MS-PBEl run on Au2CuAgIn4Te8 (Amm2, no. 38) finished: mixing energy relative to AuCuIn2Te4 and AuAgIn2Te4 in the I-42m structure = 2.576 meV per atom